Formula; Symmetry; System; Theory; Remark; Result
bare, unpassivated amorphous Al2O3; -; "O atom (in C2H3O2; bonded to C, and to Al of the surface) of reacted acetic acid (split into C2H3O2 (on Al) and H (on O)), surface coverage 0.90 nm⁻²"; r²SCAN on r²SCAN+rVV10 geometries; "one small patch, and a learned potential made the glass; other products may be lower"; "ground-state QTAIM charge of O -1.38 e; Bader charge of O with the core hole (hole charge included) -0.77 e; increase in the adsorbate's Bader electron population with the core hole (an overestimate of the charge transfer) 0.11"
Nb3Al; Pm-3n; free-standing 1.01 nm thick (110) film, 11 atomic layers, both faces Nb-terminated and cut 0.92 Å above the next Al layer; DFT-r2SCAN; magnetic here, unlike the bulk, perhaps spuriously; "relaxed interlayer distance between layers 1 and 2 from the top 0.794 angstrom; relaxed interlayer distance between layers 2 and 3 from the top 0.891 angstrom; relaxed interlayer distance between layers 3 and 4 from the top 0.893 angstrom"
non-crystalline GaF3; -; top Ga atom (originally bonded to 5 F) carrying 2 NH3, 1.39 nm² supercell; r²SCAN+rVV10; one site of one small amorphous model; "Bader charge of the Ga atom 2.05 e; combined Bader charge of the ligands 0.43 e; outward displacement Δz of the gallium atom -0.25 angstrom; minimum bond length of the Ga atom to the surface 1.89 angstrom; number of bonds anchoring the gallium atom to the surface that remain 3"
hydroxylated α-cristobalite SiO2(101) (single silanols, 4.9 OH/nm²); -; "band of the Si-O stretch of OH bonded to Si (mixed with the motion of the slab's own bonds; the higher in wavenumber of 2 such; 2 modes per cell) at the reacting site before the step O-HfCl3* + HCOOH → O-HfCl2(O2CH)* + HCl (earlier: HfCl4 binds at O-H and loses Cl as HCl), 1.6 nm² surface cell"; r²SCAN+rVV10; not checked against measurements; integrated IR absorption intensity per cell, polarised along the surface normal 18 km/mol
Al2O3 on In0.5Ga0.5As(001) (As-term.); -; "Ga atom (bonded to 1 O at 1.82 Å and 3 As at 2.50 to 2.61 Å; bonded to the added O; 2.5 Å into the In0.5Ga0.5As from the interface) at an As dangling bond (backed by one As, one Ga and one In) with O in place of the As (charge -2; 1.6 Å into the In0.5Ga0.5As from the interface) in a stack"; HSE06 ΔSCF; "atoms' shifts narrowly missed their lab check; one small model of the interface; the alloy is an ordered stand-in; includes a wider rearrangement of the stack"; Ga 2p BE shift vs. the same atom without the defect -0.82 eV
pristine Ir(111); -; "C atom (bonded to 2 H, N and C; one of 2 alike) of intact adsorbed HNEt2, surface coverage 0.98 nm⁻²"; r²SCAN ΔSCF on r²SCAN+rVV10 geometries; its lab check passed, but had no case like this; C 1s core-level binding energy relative to E_F (calibrated against one experimental peak) 285.35 eV
molybdenum acetylacetonate Mo(acac)3 on molybdenum (110) precovered with aluminum at 14.3 atoms/nm²; -; 1.75 nm² cell, acac: acetylacetonate; optB88-vdW//rev-vdW-DF2; the same calculation in rev-vdW-DF2 missed its lab check on clean surfaces; adsorption energy, with more negative values meaning stronger binding -0.88 eV
hexagonal silicon carbide; P6_3mc; Ta dopant on the Si sublattice at the C core of the 90° Shockley partial on the basal plane, 4H polytype, Burgers vector 1/3⟨1-100⟩, line along ⟨11-20⟩, glide plane (0001), core structure: glide set, with the double-period reconstruction, one defect per 12.3 Å of line; DFT-r2SCAN; "not checked against measurements; an electronic state is unsure"; "core-site defect level (+1/-1) above bulk E_v 1.10 eV; charge transition level ε(+1/0) in the bulk, relative to the VBM 2.18 eV"
clean (-111)-oriented monoclinic HfO2 surface; -; "Si atom (in C4H12NSi; bonded to 2 H and N, and to O of the surface) of the adsorbed product of the step SiH2(NEt2)2 → SiH2(NEt2)* + NEt2*, surface coverage 0.76 nm⁻²"; PBEsol ΔSCF on r²SCAN+rVV10 geometries; "not checked against measurements; the product may have lower forms"; silicon 2p3/2 core-level binding-energy shift relative to gas-phase BDEAS Si bonded to 2 H and 2 N 0.69 eV
gaseous AlF3; -; name: aluminium trifluoride; binary-encounter-Bethe (BEB) theory on G0W0 levels//ωB97X-D3(BJ); not checked against measurements; "Maxwell-averaged electron ionisation rate coefficient ⟨σv⟩ at T_e = 2 eV 1.1e-17 m³/s; Maxwell-averaged electron ionisation rate coefficient ⟨σv⟩ at T_e = 3 eV 2.2e-16 m³/s; Maxwell-averaged electron ionisation rate coefficient ⟨σv⟩ at T_e = 5 eV 2.8e-15 m³/s; Maxwell-averaged electron ionisation rate coefficient ⟨σv⟩ at T_e = 10 eV 2.3e-14 m³/s"
migration of atomic hydrogen out toward the stepped (211) face of rhodium; -; 15.5×10¹⁴ H atoms/cm² adlayer (11 per cell), weakest-bound atom, others on the surface, most stable site 2.15–4.3 Å deep → most stable site ≤ 2.15 Å deep, no tunneling correction; BEEF-vdW + harmonic transition-state theory on rescaled rev-vdW-DF2 geometries and vibrations; not checked against measurements; "log₁₀(k/s⁻¹) at 200 °C 8.3; log₁₀(k/s⁻¹) at 300 °C 9.0; log₁₀(k/s⁻¹) at 400 °C 9.6"
a 4-layer stack of InSe in AbbA BccB CaaC AbbA stacking; -; sites lettered from the bottom, anions in capitals; optB86b-vdW; "not checked against measurements; sensitive to the choice of valence shells"; interlayer binding energy per van der Waals gap 18.83 meV/Å²
gaseous FeCl2(CO); -; name: carbonyldichloroiron; binary-encounter-Bethe (BEB) theory on G0W0 levels//ωB97X-D3(BJ); not checked against measurements; "Maxwell-averaged electron ionisation rate coefficient ⟨σv⟩ at T_e = 2 eV 2.5e-16 m³/s; Maxwell-averaged electron ionisation rate coefficient ⟨σv⟩ at T_e = 3 eV 2.3e-15 m³/s; Maxwell-averaged electron ionisation rate coefficient ⟨σv⟩ at T_e = 5 eV 1.6e-14 m³/s; Maxwell-averaged electron ionisation rate coefficient ⟨σv⟩ at T_e = 10 eV 8.5e-14 m³/s"
ferroelectric lithium tantalate; R3c; Re-for-Ta substitution (Re_Ta); r²SCAN with HSE06 band edges; a further charge may be stable; q_max (stable charge states) 2 e
beta-silicon nitride; P6_3/m; Mg-for-Si substitution paired with a B-for-Si substitution (Mg_Si–B_Si), charge -2, spin 1/2, about Cs symmetry, nucleus: B with 4 N at 1.56 to 1.63 Å, part of the defect, 1.56 Å from the atom with the most spin; r²SCAN on HSE06 geometries; -; "boron-11 quadrupole coupling constant (QCC) 0.40 MHz; Voronoi spin population of the atom -0.013 electrons"
HfO2/SiO2 dielectric stack on the (001) surface of Si0.75Ge0.25 constrained in plane to the Si lattice constant; -; "Si atom (bonded to 1 H at 1.48 Å, 2 Si at 2.32 to 2.33 Å and 1 Ge at 2.38 Å; bonded to the added H; 1.6 Å into the Si0.75Ge0.25 from the Si0.75Ge0.25/SiO2 interface at the channel's upper face) at a Si vacancy with added 2 H (charge 0; 2.5 Å into the Si0.75Ge0.25 from the Si0.75Ge0.25/SiO2 interface at the channel's upper face) in a stack"; HSE06 ΔSCF; "atoms' shifts narrowly missed their lab check; one small model of the interface; the alloy is an ordered stand-in; the frozen core made Si's shifts 12% too large in test molecules"; ΔE_B(Si 2p) with respect to the mean E_B inside the Si0.75Ge0.25 without the defect -0.14 eV